We ran rev-vdW-DF2 on the transfer of one CH₃ group from adsorbed Al(Me-amd)(CH₃)₂ to the Al/Rh-terminated RhAl(110) surface to leave adsorbed Al(Me-amd)(CH₃) (Me-amd: N,N'-dimethylacetamidinate) (remark: this method missed its lab check) and found that its E_TS − E_IS, with the adsorbed reactant as initial state is 0.16 eV and its energy of the activated complex relative to the reactant in the gas phase is -1.51 eV. When the reactant complex of the gas-phase oxidative addition W(CO)5 + HI → WHI(CO)5 (singlet) is calculated with ωB97X-D3(BJ), the iodine–hydrogen distance for the bond that the reaction cleaves is 1.62 Å, the MBO of the I–H bond that breaks in the reaction is 0.95, the r_W–I (bond formed during the reaction) is 2.80 Å, the Mayer bond order for the tungsten–iodine bond established in the course of the reaction is 0.48, the r_W–H (bond formed during the reaction) is 3.56 Å and the Mayer bond order for the tungsten–hydrogen bond established in the course of the reaction is 0.00. We ran HSE06 on the magnesium-hydrogen pair (Mg_Si–Hᵢ) in 4H-CSi (4H polytype, charge 0, spin 1/2, on the quasi-cubic site of Si, about C1 symmetry, nucleus: Mg with 1 H at 1.75 Å and 5 C at 2.00 to 2.60 Å, part of the defect, 2.07 Å from the atom with the most spin) (remark: rough, as it's sensitive to the k-mesh; the isotropic part lacks core polarization) and found that its magnesium-25 hyperfine interaction along the principal axis of weakest coupling is -1.10 MHz, its intermediate-magnitude principal value of the ²⁵Mg hyperfine tensor is 11.0 MHz and its largest-magnitude principal value of the ²⁵Mg hyperfine tensor is 11.1 MHz. We ran rev-vdW-DF2 on solid Mn(CO)5Br (molecular crystal, space group Pnma, 4 formula units per primitive cell) (remark: this method missed its lab check on differences between like compounds; probably too high, as the crystal has no thermal expansion or disorder) and found that its ΔS_subl (T = 298 K, P = 1 bar) is 200 J/(mol K). We ran r²SCAN-D4//ωB97X-D3(BJ) on the gas-phase dissociative ionization e⁻ + Ru(CO)4(NCMe) → Ru(CO)4⁺ + MeCN + 2 e⁻ (NCMe: acetonitrile) (remark: not checked against measurements) and found that its E_th (thermochemical, 0 K) is 8.66 eV. When cobalt incorporated on the gallium sublattice (Co_Ga) in GaInO₄Zn (P2/m, #10) (Ga and Zn ordered in rows, charge +1, spin 3/2, about Cs symmetry, nucleus: O with 1 Co at 1.84 Å and 3 In at 2.31 to 2.32 Å, 1.84 Å from the atom with the most spin) is calculated with HSE06 (remark: the ground state is unsure), the principal component of A(¹⁷O) with the smallest absolute value is 8.57 MHz, the ¹⁷O A-tensor eigenvalue of intermediate magnitude is -9.29 MHz, the oxygen-17 hyperfine interaction tensor eigenvalue farthest from zero is -17.4 MHz and the core spin-polarisation contribution to A_iso(¹⁷O) is -2.65 MHz. When the gas-phase reaction ZnMe(NSi2H6) → ZnMe + NSi2H6 (NSi2H6: disilylamido) is calculated with CCSD(T)//PBE0-D3(BJ) (remark: not checked against measurements), the bond dissociation enthalpy at 298 K is 418.8 kJ/mol. We ran r2SCAN on an In atom (neighbours O at 2.09, 2.10, 2.20 and 2.25 Å; nearest metal In at 3.17 Å; 2.09 Å from the defect) with the most spin in its sphere at an O vacancy (charge +1; the missing O was bonded to 3 In; nearest metals In at 2.1 Å, In at 2.5 Å, In at 2.6 Å, In at 3.1 Å and In at 3.3 Å) in amorphous In-Zn oxide (In:Zn = 5:1) (remark: a learned potential made the glass; it may ionize in a larger cell; this form is never the stable one in HSE06) and found that its atomic s spin population ρ_s in the PAW sphere is 0.109 electrons, its spin-up minus spin-down p occupancy of the atom's PAW sphere is 0.051 electrons and its d-projected spin population within the atomic PAW sphere is 0.001 electrons. We ran optB88-vdW//rev-vdW-DF2 on the reaction Ru(dmbd)(CO)3* → Ru(CO)3* + dmbd* on Ru(10-11) (dmbd: 2,3-dimethylbutadiene) (remark: this method puts whole depositions too far uphill; a ligand is bound by another atom than usual) and found that its ΔE_rxn (species adsorbed separately) is -0.35 eV. When HfCl4 adsorbed on a full inhibitor layer of butyltrihydroxysilane (bound by Si(nBu)(OH)3 → SiC4H11O3* + ½ H2; 5.4 per nm²), less one molecule per cell, on bare W(110) (1.48 nm² cell) is calculated with optB88-vdW//r²SCAN+rVV10 (remark: not checked against measurements; the reference layer relaxed to a lower form), the molecular E_ads, negative for exothermic adsorption is -0.54 eV. We ran r²SCAN+rVV10 on r²SCAN geometries on an extra Sr atom in organosilicate glass (SiCOH) with one methyl group to each Si (charge state q = +2, arithmetic mean over cells) (remark: not checked against measurements; the glass is a bond-switching model; a saddle is unconfirmed) and found that its E_m for migration 10 Å away from the lowest-energy site is 1.58 eV. When chromium incorporated on the titanium sublattice (Cr_Ti) in rutile O₂Ti is calculated with r²SCAN with HSE06 band edges (remark: less sure for a partly filled d or f shell; the host's gap is unsure; this method missed its lab check), the (2+/1+) CTL above the VBM is 0.86 eV, the (2+/1+) CTL below the CBM is 2.52 eV, the (1+/0) CTL above the VBM is 1.11 eV, the (1+/0) CTL below the CBM is 2.27 eV, the (0/1−) CTL above the VBM is 1.37 eV and the (0/1−) CTL below the CBM is 2.00 eV. When a parallel bilayer of GaSe-type AlS on H-MoTe2 midway between AbA BccB and AbA CaaC stacking (atomic planes listed from the bottom, A/B/C for anions, layers strained to share one in-plane unit cell) is calculated with optB86b-vdW (remark: not checked against measurements; sensitive to the choice of valence shells), the energy relative to AbA BccB stacking is 18.13 meV per unit cell and the interlayer separation measured between the facing planes of atoms is 3.472 Å. We ran PBEsol on monoclinic (P21/c) Hf0.5Zr0.5O2 with Gd on 6.25% of the cation sites and compensating vacancies on 1.56% of the O sites (stress-free, one quasi-random Hf15Zr15Gd2O63 cell) (remark: not checked against measurements) and found that its mean optical dielectric constant is 5.04. When the etch step (*N)2(*NH)SiCl + HF(g) + NH3(g) → (*N)2(*NH)SiF + HCl(g) + NH3(g) (HF replacing Cl, with NH3 as the proton's relay) on β-Si3N4(0001) with 6.0 Cl and 6.0 NH per nm² (1.50 nm² cell) is calculated with HSE06-D3(BJ)//r²SCAN+rVV10 (remark: r2SCAN+rVV10 missed its lab check on barriers; a higher saddle may lie on the way; the saddle covers only a later part of the step), the activation energy from the adsorbed state is 1.00 eV, the transition-state energy minus the sum of the isolated reactant energies is 0.14 eV and the largest forward energy span between any two states of the reaction profile, including desorption is 1.00 eV. We ran transition-state theory with Eckart tunneling on r²SCAN-D4//ωB97X-D3(BJ) on the gas-phase reaction MoO2Cl2 + C6H5OH → MoO2(OC6H5)Cl + HCl (second reactant: a molecular model of a phenolic hydroxyl; surface modeled: an oxidised carbon mask, or a resist) (remark: not checked against measurements) and found that its log₁₀ of the second-order rate constant (cm³ molecule⁻¹ s⁻¹) in the infinite-pressure limit at 100 °C is -19.9, its log₁₀ of the second-order rate constant (cm³ molecule⁻¹ s⁻¹) in the infinite-pressure limit at 200 °C is -19.0, its log₁₀ of the second-order rate constant (cm³ molecule⁻¹ s⁻¹) in the infinite-pressure limit at 300 °C is -18.3 and its log₁₀ of the second-order rate constant (cm³ molecule⁻¹ s⁻¹) in the infinite-pressure limit at 400 °C is -17.9. When Si-terminated hexagonal MoSi₂(101̄1) with one Mo atom 2.4 Å below the surface replaced by Ga is calculated with r²SCAN+rVV10 on rescaled rev-vdW-DF2 geometries (remark: the same calculation in rev-vdW-DF2 missed its lab check on pure metals; metastable, as a structure with a displaced host atom lies lower), the substitution energy E_sub with GaH₃ gas minus 3/2 H₂ as the Ga reservoir and solid Mo as the Mo reservoir is 1.77 eV and the energy of segregation from the corresponding site 4.6 Å deep to this site (negative if favorable) is -0.86 eV. When a Zn atom (bonded to 5 O; 3.64 Å from the defect) at interstitial H (charge -1; as H on metal; nearest metals Ga at 1.7 Å, Ga at 1.8 Å, In at 2.7 Å, Zn at 3.0 Å and Ga at 3.3 Å) in amorphous oxide with a metal composition of In:Ga:Zn = 2:1:2 is calculated with HSE06 on r²SCAN geometries (remark: such values missed their lab check; a learned potential made the glass; usually not the lowest form at this charge), the ⁶⁷Zn NMR quadrupolar coupling parameter C_Q is -16.4 MHz. We ran ωB97M-V/SMD//B3LYP-D4 on the aqueous cleavage of the Si-N bond of Si(NH2)3-NHSi(OH)3 (a cluster model of silicon nitride) by HF (3 further explicit waters, etchant at 1 mol/L, associative path) (remark: this method missed its lab check; probably overstates the barrier, as another protonated group would leave first; ωB97M-V's Si-N barriers are far below those from measured etch rates) and found that its gas-phase electronic energy term in the Gibbs free energy barrier ΔG‡ at 25 °C is 40.9 kJ/mol, its continuum solvation correction ΔΔG_solv to the free-energy barrier at 25 °C is 8.1 kJ/mol, its ZPE contribution to ΔG‡ at 25 °C is -10.2 kJ/mol, its thermal enthalpy correction to ΔG‡ (excluding ZPE) at 25 °C is -2.9 kJ/mol and its ΔG‡ − ΔH‡ at 25 °C (entropic term, −TΔS‡) is 5.5 kJ/mol. When the reaction AsH3(g) → AsH2* + H* (dissociative adsorption) at the two atoms of one dimer (bare Si and bare Si) on clean Si(001)-(2×1) with one top-layer Ge neighbour that is not bonded to the reaction site, at the nearest like site (slab model with a 2.36 nm² lateral cell) is calculated with r²SCAN+rVV10 (remark: not checked against measurements), the E_ads before reaction (negative = bound) is -0.99 eV and the reaction energy from separated reactants to product is -2.50 eV. When the conversion of C₆H₆* and O* to OH* and cyclic CCHCHCHCHCH* on iridium (211) is calculated with r²SCAN+rVV10//rev-vdW-DF2 (remark: the same calculation in rev-vdW-DF2 missed its lab check), the energy barrier measured from the isolated adsorbed reactants is 1.80 eV. We ran HSE06 on vanadium on B's site in free-standing monolayer h-BN (remark: such sites, shapes and spins missed their lab check) and found that its net spin magnetic moment (q = -1) is 3 Bohr magnetons, its nearest-neighbor V–N distance in charge state -1 is 1.92 Å and its q_Bader(V), charge state -1 is 1.19 e. When the gas-phase dissociation ZrCp2Cl2 → ZrCp2Cl + Cl is calculated with ωB97M-V//ωB97X-D3(BJ) (remark: not checked against measurements), the dissociation energy at 0 K is 4.37 eV. We ran ωB97M-V//ωB97X-D3(BJ) on gaseous HfF2(NH2) (name: amidodifluorohafnium) and found that its cation relaxation energy (E_relaxed − E_neutral geometry) is -0.24 eV and its energy change of the anion on relaxation from the neutral geometry is 0.01 eV. We ran r²SCAN+rVV10 on Hf/Cu(100) (single adatom) (remark: this method missed its lab check on barriers) and found that its E_a for hopping along the fast-diffusion direction is 0.562 eV and its surface exchange barrier is 0.727 eV. When a Ga atom (bonded to 1 H at 1.65 Å and 3 O at 1.79 to 1.89 Å; bonded to the added H; 0.6 Å into the amorphous InGa3Zn2O8 from the interface) at an O vacancy with added 2 H (charge +2; 0.9 Å into the amorphous InGa3Zn2O8 from the interface) in a stack of amorphous Al2O3 on amorphous InGa3Zn2O8 is calculated with r²SCAN ΔSCF on HSE06 geometries (remark: atoms' shifts narrowly missed their lab check; one small model of the interface; includes a wider rearrangement of the stack), the Ga 2p chemical shift relative to the same atom in the absence of the defect is 0.56 eV. We ran PBEsol on rutile TiO2 with 1 Al for Ti and 1 F for O in 8 formula units (lowest arrangement found, (110) film clamped to the lattice of IrO2, space group Cm, the ideal rutile cell's axes a ≤ b) (remark: the same calculation in r2SCAN+rVV10 missed its lab check; the cell is polar, so this may be a frozen ferroelectric's response; r2SCAN+rVV10 missed a lab check of how strain shifts anatase's soft mode; undoped rutile TiO2 comes out much too soft) and found that its soft-mode frequency along the a axis is 63 cm^-1, its soft-mode frequency along the b axis is 63 cm^-1, its soft-mode frequency along the c axis is 239 cm^-1, its soft-mode dielectric strength normalised to the sum over all polar phonons (E ∥ a) is 0.15, its Δε_soft/ε_ion along b is 0.15 and its fraction of the c-axis ionic permittivity due to the soft mode is 0.33. We ran r²SCAN on r²SCAN+rVV10 geometries on the reaction Si-O + H2O → Si-OH + H-O of one molecule with one Si-O bond in Si₂₂C₂₂O₃₃H₆₆ model of organosilicate glass (SiCOH) with a methyl-to-silicon ratio of 1 (one typical bond, r = 1.62 Å, θ(Si–O–Si) = 168°, nearest neighbors of attacked Si: 3 O and 1 C, of leaving O: 2 Si) (remark: not checked against measurements; the glass is a bond-switching model) and found that its energy of the pre-reaction complex relative to the gas-phase molecule and the bare glass is -0.10 eV. When the reaction Rh(Me-amd)(CO)2* + O* → Rh(CO)2* + CH3NC(CH3)(O)NCH3* on Rh(111) (Me-amd: N,N'-dimethylacetamidinate) is calculated with harmonic transition-state theory on rev-vdW-DF2 (remark: this method missed its lab check on barriers; only an estimate, as no saddle converged), the lg(k_f/s⁻¹) at 200 °C, site-normalised, unit coverages is -6.9, the lg(k_f/s⁻¹) at 300 °C, site-normalised, unit coverages is -3.6, the lg(k_f/s⁻¹) at 400 °C, site-normalised, unit coverages is -1.2 and the log10 of the backward rate constant in site⁻¹ s⁻¹ at 300 °C and unit coverages is 5.8. When the gas-phase dissociation P(NMe2)⁻ → P + NMe2⁻ is calculated with ωB97M-V//ωB97X-D3(BJ) (remark: not checked against measurements), the energy change on dissociation at 0 K is 3.10 eV. When the reaction TiCl4* + Si* → TiCl3* + SiCl* on Si-terminated C54-TiSi2(111) precovered with 8.8 Si per nm² (slab area 1.36 × 10⁻¹⁴ cm² per cell) is calculated with harmonic transition-state theory on optB88-vdW//rev-vdW-DF2 (remark: the same calculation in rev-vdW-DF2 missed its lab check on clean surfaces' barriers; the barrier may be too low, as DFT didn't follow the whole path; DFT didn't follow the whole path; may be too fast, as any rise to the separated fragments isn't counted), the lg(k_f/s⁻¹) at 200 °C, site-normalised, unit coverages is 10.0, the lg(k_f/s⁻¹) at 300 °C, site-normalised, unit coverages is 10.3 and the lg(k_f/s⁻¹) at 400 °C, site-normalised, unit coverages is 10.6. When a Ga atom (with a share of the trapped electrons; neighbours O at 1.87, 1.90 and 1.93 Å; nearest metal Ga at 2.46 Å; 1.66 Å from the defect) at an O vacancy (charge 0; the missing O was bonded to 3 Ga; nearest metals Ga at 1.7 Å, Ga at 1.9 Å, Ga at 3.1 Å, Ga at 3.2 Å and Ga at 3.7 Å) in a-Ga₂O₃ is calculated with r2SCAN (remark: such values missed their lab check; a learned potential made the glass; includes a lasting rearrangement of the glass; the sign means little, as η is near 1), the nuclear quadrupole coupling constant C_Q of ⁷¹Ga is 14.2 MHz and the EFG asymmetry parameter η is 0.85.